Nb3PdV4 (Im-3m) / DFT-LDA / V/N: 14 Å³ per atom
Ba2BiSn4Tl (R-3m) / r2SCAN+rVV10 / net magnetic moment μ: 0.0 μ_B/atom
Ga5PdSr3 (P-62m) / r2SCAN meta-GGA / crystallographic density D_x: 5.20 g cm⁻³ / energy relative to the most stable decomposition products: 45 meV per atom / cohesive energy of the solid: 3.23 eV/atom / electronic density of states at the Fermi level N(E_F): 0.61 per eV per atom
Nb3Ti (Cmcm) / r2SCAN meta-GGA / formation enthalpy: 0.0 eV/atom